{"compound": "monoclinic In6NAs5", "space_group": "#8", "system": "neutral interstitial hydrogen, relative to the pure elements, supercell of 36 atoms", "method": "DFT-r2SCAN", "formation energy [eV]": 0.3}
{"compound": "Ni6CuIn5", "space_group": "P-6m2", "system": "Zn substituting for In (site 2 of 4), 1 in 15", "method": "DFT (LDA)", "density of states within about 0.4 eV of the Fermi level [states/eV per atom]": 0.588}
{"compound": "orthorhombic Y2ScIrGa3Ge2", "space_group": "#38", "method": "DFT (LDA)", "remark": "doubtful: it includes the strain energy of another functional's geometry", "formation energy [eV/atom]": -0.9}
{"compound": "monoclinic Bi2Sb4STe8", "space_group": "#8", "system": "2D sheet, 2L", "method": "rVV10", "ionization potential [eV]": 5.1}
{"compound": "ReFeP", "system": "(010) thin film, thickness ~8 Å, Cr replacing the outermost Fe atoms", "method": "DFT-PBEsol", "theoretical band gap [eV]": 0.0}
{"compound": "orthorhombic Au2Al(010) surface", "space_group": "#36", "system": "film thickness 17.7 Å", "method": "DFT-r2SCAN", "density of states within about 0.2 eV of the Fermi level [states/eV per atom]": 0.289}
{"compound": "rhombohedral Ba2PtAl(11-20) surface", "space_group": "#160", "system": "film thickness 8.9 Å", "method": "HSEsol", "theoretical band gap [eV]": 0.0}
{"compound": "trigonal SrSbAsO6", "space_group": "#149", "system": "neutral oxygen self-interstitial, relative to the pure elements, supercell of 27 atoms", "method": "r2SCAN+rVV10", "formation energy [eV]": 1.4}